Computed values

In the lab, WSe2 (P63/mmc) shows a band gap of 1.2 eV (n-type).
Task: estimate the HSEsol result for tungsten(IV) selenide (WSe2) (P-6m2, hexagonal).
Answer: theoretical band gap 1.57 eV

Task: estimate the MACE-MPA-0 (machine-learned potential) result for Ta2Mn3Al (Cmmm, orthorhombic) (+2.4% (001) biaxial strain).
Answer: E(ε) − E(0) 17.62 meV atom⁻¹ and average in-plane stress (σ_xx + σ_yy)/2 (tensile > 0) 8.179 GPa

Q: What does DFT-r2SCAN give for CsCl-type LaIn?
A: The N(E) within ~0.2 eV of E_F is 0.463 states/eV per atom and the Fermi-surface average of v_F is 4.123 10⁵ m/s.

Task: estimate the DFT-PBEsol result for Y3MnAl3Ga2 (P-62m, hexagonal).
Answer: net magnetic moment μ 0.30 μ_B/atom

Task: estimate the DFT-r2SCAN result for Fe2CoCuB4 (Imm2, orthorhombic) (-1.6% [100] uniaxial strain).
Answer: net magnetic moment μ 0.27 μ_B/atom

Q: What does BEEF-vdW give for AgCu2I4 (P-42m, tetragonal) (under 1 GPa)?
A: The N(E) within ~0.2 eV of E_F is 0.848 states/eV per atom.

Q: What does DFT (LDA) give for CdPb2ZnO4 (Imm2, orthorhombic) (under 7.5 GPa)?
A: The electron effective mass m* is 0.51 m0.

Task: estimate the DFT-r2SCAN result for Al2SSeTe (Cm, monoclinic).
Answer: harmonic mean of the directional hole effective masses 0.755 m0, arithmetic mean of the Voigt and Reuss shear moduli 19.73 GPa, Hill Young's modulus E_H 48.59 GPa, Poisson's ratio (Hill) 0.231 and aggregate compressional wave velocity V_P 3.942 km/s

Task: estimate the DFT-r2SCAN result for Ta3Ga4 (Immm, orthorhombic).
Answer: E_form -0.09 eV atom⁻¹

Task: estimate the PBEsol+D3(BJ) result for Sr2CaMgCl8 (Cmmm, orthorhombic).
Answer: electron effective mass m* 0.52 m0

Task: estimate the SevenNet-0 (machine-learned potential) result for In3AlP2Bi2 (P1, triclinic).
Answer: arithmetic mean of the Voigt and Reuss shear moduli 12.00 GPa, Hill Young's modulus E_H 32.74 GPa, Poisson's ratio (Hill) 0.364, aggregate compressional wave velocity V_P 3.135 km/s, transverse acoustic velocity v_T in polycrystalline form 1.448 km/s and Θ_D (elastic) 154.8 K

Task: estimate the DFT-PBEsol result for PtMn (P4/mmm) (+3% biaxial strain in the (100) plane) (remark: doubtful: the run may have ended in a false, metastable or unconverged electronic or spin state).
Answer: N(E) within ~0.4 eV of E_F 0.607 states/eV per atom

Q: What does PET-OMat-S (machine-learned potential) give for Cr4VN3 (P63/mmc, hexagonal)?
A: The E_form is -0.29 eV atom⁻¹.

Q: What does DFT-PBEsol give for monoclinic Nb6C5?
A: The Θ_D (elastic) is 684.0 K.

Q: What does MS-PBEl give for Ru3ZnSi2 (P4/mmm, tetragonal) (under 12 GPa)?
A: The N(E) within ~0.2 eV of E_F is 0.579 states/eV per atom.

Q: What does DFT-r2SCAN give for Mn2Fe2Pd3 (Imm2) (+4.5% shear strain between [100] and [010]) (remark: doubtful: it relaxed to a cell whose proportions differ from the given one's by over 8%)?
A: The net magnetic moment μ is 2.06 μ_B/atom.